DFT results

With DFT-PBEsol, we obtain for tetragonal NiCs2O2 (I4/mmm) (lattice fixed to that of Rb2NiO2) an incompressibility of 51 GPa.

With DFT-PBE, we obtain for tetragonal SnZnN2 (P-4m2) an incompressibility of 134 GPa.

With SevenNet-l3i5 (machine-learned potential), we obtain for trigonal AlTaN2 (P-3m1) an incompressibility of 284 GPa.

Calculations on rhombohedral VHf4CN4 (R3m) with SevenNet-l3i5 (machine-learned potential) yield an incompressibility of 251 GPa.